Crystal; System; Method; Remark; Reactive chemisorption energy, gas-phase reference (negative = exothermic) [eV]
NF₃/monoclinic HfO₂(001) adsorption system, bare surface; coverage 0.95 per nm², reacted: split into N (on O) and 3 × F (on Hf), 3 F-N bonds opened; HSE06-D3//r2SCAN+rVV10; "not checked against measurements; the surface is metastable, as it has a lower form; other products may be lower"; -8.34
HBr adsorbate on GaN(0001) with H atop three out of four surface Ga atoms; coverage 0.95 per nm², reacted: split into Br (on Ga) and H2 (with H from the surface, unbound), 1 Br-H bond opened; RPBE-D3//r2SCAN+rVV10; "not checked against measurements; the slab has an unscreened polarization field; other products may be lower"; -1.47
SiMe3(NHSiMe3) adsorbed on bare β-Si3N4(0001); coverage 0.67 per nm², reacted: split into Si2C5H16N (on N and Si) and CH3 (on Si), 1 Si-C bond opened; ωB97M-V//r2SCAN+rVV10; "not checked against measurements; the surface is metastable, as it has a lower form; other products may be lower"; -5.72